Calculations on antisite disorder in Al2Y [Fd-3m] (long-range order parameter 0.76, where 1 is ordered and 0 random) with PBEsol yield a typical Y–Y NN distance of 3.34 Å, a typical dNN(Y→Al) of 3.11 Å and a typical Al–Al NN distance of 2.71 Å. With PBEsol, we obtain for Y lattice sites left vacant at random in YSi [No. 63] (12% of Y sites, equivalent to 6.2 per 100 total lattice sites) a typical Y–Y NN distance of 3.49 Å, a typical dNN(Y→Si) of 2.90 Å and a typical Si–Si NN distance of 2.43 Å.